{"compound": "Si2CN4", "space_group": "Aea2", "system": "interstitial O, with chemical potentials relative to the elements of -3.17 eV for O", "method": "r2SCAN with HSE06 band edges", "remark": "a lower state may be missing; the host itself is unstable; the chemical potentials are unsure; not checked against measurements", "formation energy (charge 0, Fermi level at VBM) [eV]": 3.65, "formation energy (charge -1, Fermi level at VBM) [eV]": 6.51, "formation energy (charge -2, Fermi level at VBM) [eV]": 9.32, "defect formation energy E^f for a mid-gap Fermi level [eV]": 3.54}
{"compound": "h-BN", "space_group": "No. 194", "system": "Ir incorporated on the B sublattice (Ir_{B}), dopant-favourable growth limit, (Δμ_Ir, Δμ_B) = (0, -1.77) eV with respect to the elements", "method": "r2SCAN+rVV10 with HSE06 band edges", "remark": "not converged with the cell's size; an unsure finite-size correction; not checked against measurements", "formation energy (charge +2, Fermi level at VBM) [eV]": 4.66, "formation energy (charge -3, Fermi level at VBM) [eV]": 20.18}
{"compound": "CdI2-type HfS2", "system": "Cr incorporated on the Hf sublattice (Cr_{Hf}), dopant-favourable growth limit, (Δμ_Cr, Δμ_Hf) = (-2.43, -5.1) eV with respect to the elements", "method": "r2SCAN+rVV10 with HSE06 band edges", "remark": "not checked against measurements", "formation energy (charge -1, Fermi level at VBM) [eV]": 1.26, "defect formation energy E^f for a mid-gap Fermi level [eV]": 0.33}
{"compound": "Al3N4Y", "space_group": "No. 8", "system": "Ni in an interstitial position (Ni_{i}), ordered alloy, under the most favorable growth conditions for the defect, Δμ_Ni = 0 eV relative to the elemental phase", "method": "r2SCAN with HSE06 band edges", "remark": "a lower state may be missing; an unsure finite-size correction; not checked against measurements", "formation energy (charge +3, Fermi level at VBM) [eV]": -1.41}
{"compound": "N5Ta3", "space_group": "No. 63", "system": "S incorporated on the N sublattice (S_{N}), site 8f (3 Ta, ⟨d⟩ = 2.01 Å), Δμ(S) = -0.98 eV, Δμ(N) = -1.02 eV", "method": "r2SCAN with HSE06 band edges", "remark": "not converged with the cell's size; not checked against measurements", "formation energy (charge +1, Fermi level at VBM) [eV]": -0.47, "defect formation energy E^f for a mid-gap Fermi level [eV]": 0.67}
{"compound": "cubic O3Y2", "system": "Se incorporated on the O sublattice (Se_{O}), dopant-favourable growth limit, (Δμ_Se, Δμ_O) = (-4.2, -6.46) eV with respect to the elements", "method": "r2SCAN with HSE06 band edges + a polaron self-interaction correction", "remark": "not checked against measurements", "formation energy (charge +1, Fermi level at VBM) [eV]": 0.87}
{"compound": "3C-SiC", "system": "Er on C's site, with chemical potentials relative to the elements of 0 eV for Er and 0 eV for C", "method": "r2SCAN with HSE06 band edges", "remark": "a lower state may be missing; not converged with the cell's size; the guest's 4f shell is frozen; not checked against measurements", "formation energy (charge +1, Fermi level at VBM) [eV]": 8.33, "formation energy (charge 0, Fermi level at VBM) [eV]": 10.22}
{"compound": "ferroelectric LiO3Ta", "system": "Cl in an interstitial position (Cl_{i}), atoms exchanged with reservoirs of the pure elements", "method": "HSE", "remark": "a lower state may be missing; the guest may have taken a host atom's site; not checked against measurements", "formation energy (charge +3, Fermi level at VBM) [eV]": -2.15, "formation energy (charge +1, Fermi level at VBM) [eV]": 1.66}
{"compound": "zinc-blende Ge0.5Si0.5", "system": "Br incorporated on the Ge sublattice (Br_{Ge}), dopant-favourable growth limit, (Δμ_Br, Δμ_Ge) = (-1.15, 0) eV with respect to the elements", "method": "r2SCAN with HSE06 band edges", "remark": "a lower state may be missing; not checked against measurements", "formation energy (charge +1, Fermi level at VBM) [eV]": 3.94, "formation energy (charge 0, Fermi level at VBM) [eV]": 4.65, "defect formation energy E^f for a mid-gap Fermi level [eV]": 4.49}
{"compound": "Ge-I", "system": "Pd in an interstitial position (Pd_{i}), dopant-favourable growth limit, μ_Pd − μ_Pd(elemental) = -0.84 eV", "method": "r2SCAN with HSE06 band edges", "remark": "an unsure finite-size correction; a lower state may be missing; the defect may not keep this charge in a larger cell; not checked against measurements", "formation energy (charge +2, Fermi level at VBM) [eV]": 2.27, "formation energy (charge +1, Fermi level at VBM) [eV]": 2.15}
{"compound": "CaF2", "space_group": "Fm-3m", "system": "La on Ca's site, in the growth that favours it most, with chemical potentials relative to the elements of 0 eV for La and -0.7 eV for Ca", "method": "r2SCAN with HSE06 band edges", "remark": "not checked against measurements", "formation energy (charge +1, Fermi level at VBM) [eV]": -6.85, "defect formation energy E^f for a mid-gap Fermi level [eV]": -2.12}
{"compound": "alpha-Al2O3", "system": "Fe incorporated on the Al sublattice (Fe_{Al}), atoms exchanged with reservoirs of the pure elements", "method": "HSE", "remark": "a hybrid suits this metal reservoir poorly; not checked against measurements", "formation energy (charge -2, Fermi level at VBM) [eV]": 15.64}
{"compound": "Al5O12Y3 garnet", "system": "Hf incorporated on the Al sublattice (Hf_{Al}), at the 16a Wyckoff position, CN = 6 (O), d_avg = 1.92 Å, growth conditions most favourable for incorporation, Δμ(Hf) = -0.76 eV, Δμ(Al) = -0.39 eV, zero = pure element", "method": "r2SCAN with HSE06 band edges", "remark": "not checked against measurements", "formation energy (charge +1, Fermi level at VBM) [eV]": -4.22, "defect formation energy E^f for a mid-gap Fermi level [eV]": -1.09}
{"compound": "rhombohedral AlLaO3", "system": "Sn incorporated on the Al sublattice (Sn_{Al}), dopant-favourable growth limit, (Δμ_Sn, Δμ_Al) = (0, -4.17) eV with respect to the elements", "method": "r2SCAN with HSE06 band edges + a hydrogenic model with r2SCAN's band mass", "remark": "not checked against measurements", "formation energy (charge 0, Fermi level at VBM) [eV]": 3.46}
{"compound": "wurtzite GaN", "space_group": "No. 186", "system": "Y incorporated on the Ga sublattice (Y_{Ga}), dopant-favourable growth limit, (Δμ_Y, Δμ_Ga) = (-2.62, 0) eV with respect to the elements", "method": "r2SCAN with HSE06 band edges", "remark": "not checked against measurements", "formation energy (charge 0, Fermi level at VBM) [eV]": 1.69, "defect formation energy E^f for a mid-gap Fermi level [eV]": 1.69}
{"compound": "GaInO4Zn", "space_group": "No. 160", "system": "Ti incorporated on the Zn sublattice (Ti_{Zn}), dopant-favourable growth limit, (Δμ_Ti, Δμ_Zn) = (-3.92, -0.21) eV with respect to the elements", "method": "r2SCAN with HSE06 band edges + a polaron self-interaction correction", "remark": "not checked against measurements", "formation energy (charge +1, Fermi level at VBM) [eV]": -2.64}